Computed values

At the HSE06+D3(BJ) level, an O vacancy near the a-SiO2/monolayer-MoS2 interface (4.1 Å into the amorphous SiO2 from interface 1, at a site bonded to 2 Si) (remark: one site in one model; one charge is only metastable; this method missed its lab check) shows a Fermi level at the +1/0 charge-state crossover, relative to the monolayer MoS2 VBM of -1.84 eV, a trap depth ε(+1/0) below the monolayer MoS2 CBM of 3.96 eV, a defect level (+1/0) above EV of a-SiO2 of 0.88 eV and an E_CBM(a-SiO2) − ε(+1/0) of 6.59 eV. At the HSE06+D3(BJ) level, an O vacancy with 2 La in place of 2 Hf beside it near the interface of amorphous HfO2 on monolayer MoS2 (1.1 Å into the amorphous HfO2 from interface 1) (remark: one site in one model; the defect moves or rebonds away from this site; a nearby site is lower; a lower state of another sort isn't counted; includes a wider rearrangement of the stack; involves a charge at which the stack's own anions bond to each other; this method missed its lab check) shows a Fermi level at the +2/+1 charge-state crossover, relative to the monolayer MoS2 VBM of 0.49 eV. According to TASK, interstitial oxygen near the interface between amorphous Al2O3 and monolayer MoS2 (2.1 Å into the amorphous Al2O3 from interface 1, bonded to 1 Al + 1 O at charge +2, bonded to 2 Al + 1 H at charge -2) (remark: one site in one model; a metastable level in HSE06; the glass itself may hold the carrier; the defect moves or rebonds away from this site; the same calculation in HSE06 missed its lab check) has a Fermi level at the -1/-2 charge-state crossover, relative to the monolayer MoS2 VBM of 0.37 eV.